First-principles data

Al0.375Ga0.625P0.0625Sb0.9375/CdSe on InAs(110) | HSE06 with spin–orbit coupling (remark: this method failed a lab check: barrier for electrons) | ΔEc (CdSe relative to Al0.375Ga0.625P0.0625Sb0.9375) -1.012 eV